Calculated properties

Li1 O6 W2 (Immm); DFT (r2SCAN); density ρ 7.59 g/cm³; energy above the convex hull of competing phases 5 meV per atom; cohesive energy Ec 6.17 eV/atom; DOS at EF 0.16 per eV per atom
Zr3AlC2 MAX phase (P63/mmc); DFT (r2SCAN); atomic volume 16.0 Å3/atom
I7 Se1 Ta3 (P63mc); hybrid DFT (HSE06); calculated bandgap energy 1.25 eV
As2 Ba1 Se4 (P21/c); hybrid DFT (HSE06); calculated minimum vertical gap between the valence and conduction bands 1.78 eV; calculated SOC-corrected band gap 1.56 eV
α-Ga4GeO8 (C2/m), Co_Ge; r²SCAN, against HSE06's band edges; defect donor level below the conduction band edge 3.31 eV; energy depth of the deepest Co-related level 1.83 eV; acceptor CTL w.r.t. VBM 2.42 eV
Ba1 F1 Mg1 P1 (P4/nmm); DFT (r2SCAN); rigidity modulus 31 GPa; E 78 GPa
Co1 Fe1 P1 (Pnma); DFT (r2SCAN); atomic volume 10.8 Å3/atom
MnFe8 (R-3); DFT (r2SCAN); rigidity modulus 58 GPa; E 154 GPa
Nb5Pt (Cmmm); DFT (r2SCAN); ΔEf -0.27 eV/atom
Hf1 N5 Sc4 (110) surface (I4/mmm); DFT (r2SCAN); r2SCAN energy change on adsorption of H2 without dissociation -0.14 eV
InPaO4 (I41/amd), (111) surface; DFT (r2SCAN) (remark: perhaps lowered by a distortion); surface energy γ 1.00 J/m2
Cu1 Ge3 Y3 (C2/m); DFT (r2SCAN); density ρ 6.21 g/cm³; energy above the convex hull of competing phases 32 meV per atom; cohesive energy Ec 4.84 eV/atom; DOS at EF 0.34 per eV per atom